Within G₀W₀@HSE06, lithium iron oxide (LiFe₃O₄) in P1, #1 (start: HSE06) is found to have a G0W0 quasiparticle band gap with an HSE06 starting point of 1.13 eV, a G0W0/HSE06 lowest spin-allowed direct bandgap of 1.16 eV, a spin splitting of the conduction band edge (HSE06+G0W0) of 1.68 eV and an energy separation between spin-up and spin-down valence band maxima from one-shot GW on HSE06 of 0.18 eV.
Within r2SCAN meta-GGA, orthorhombic ZnCl₂ is found to have a total magnetic moment per atom of 0.00 μB/atom.
Within r2SCAN+rVV10, potassium lithium cadmium sulfide (K₈Li₈Cd₃S₁₁) in P3m1, #156 is found to have a heat of formation of -1.31 eV/atom.
calcium bromide (CaBr₂) in R3̄m, #166 was studied in r2SCAN+rVV10, where its total magnetic moment per atom equals 0.00 μB/atom.
TiNF in Pmmn, #59 was studied in r2SCAN+rVV10, where its total magnetic moment per atom equals 0.00 μB/atom.
Within r2SCAN meta-GGA, lithium manganese titanium oxide (LiMnTiO₄) in Imma, #74 is found to have a heat of formation of -2.67 eV/atom.
Within r2SCAN meta-GGA, AgCr₂O₄(SO₄)₂ in P1̄, #2 is found to have a volume per atom of 14.0 Å^3/atom.
ZnS2O7 in C2 was studied in r2SCAN meta-GGA, where its r2SCAN high-frequency relative permittivity equals 2.66.
Within r2SCAN meta-GGA, BaAg2SnS4 in I222 is found to have a crystallographic density D_x of 4.90 g/cm^3, a decomposition energy (negative if stable) of -45 meV per atom and a cohesion energy of 3.77 eV/atom. Measurements on it find a density of 5.022 g/cm³ (orthorhombic, X-ray density).
Mn(SeO3)2 in P21/c was studied in HSE06 hybrid DFT, where its calculated E_g^dir equals 3.57 eV.
Within r2SCAN meta-GGA, Eu2YBe2Si4 in P-3m1 is found to have a crystallographic density D_x of 4.99 g/cm^3, a cohesion energy of 4.44 eV/atom and a density of states at the Fermi energy of 0.48 per eV per atom.
intermetallic Ti₂RhIrBi₂ in P4̄m2, #115 (compare: mixture) was studied in DFT-LDA, where its band gap calculated within the local density approximation equals 0.75 eV.